{"compound": "LiCo3Fe3SiGe3", "space_group": "R3m, no. 160", "method": "PBE", "density [g/cm³]": 7.303, "mean distance to the nearest neighbour [Å]": 2.389, "lattice constant a [Å]": 4.974, "lattice constant c [Å]": 19.01, "mean distance from Ge to its 6 nearest neighbours [Å]": 2.468, "mean distance from Si to its 6 nearest neighbours [Å]": 2.412}
{"compound": "ordered Ta0.5Nb0.5P", "space_group": "Cm, no. 8", "system": "neutral Kr at an interstitial site (Kr_{i}), pure-element reservoirs, 36-atom supercell", "method": "PET-MAD-S 1.6 (machine-learned potential)", "formation energy [eV]": 12.6}
{"compound": "GaFe3O6", "space_group": "R3, no. 146", "method": "PET-OMat-S (machine-learned potential)", "shear modulus (Hill average) [GPa]": 83.38, "Young's modulus (Hill average) [GPa]": 217.9, "highest zone-centre vibration of the computed cell [cm⁻¹]": 627.7, "energy of mixing from Fe2O3 and Ga2O3 in the R-3c structure [meV/atom]": -3.670, "Poisson's ratio (Hill average)": 0.307, "longitudinal speed of sound in a polycrystal [km/s]": 7.522}
{"compound": "ordered NiGe0.5Si0.5", "space_group": "P21/m, no. 11", "method": "PBEsol", "formation energy [eV per atom]": -0.5}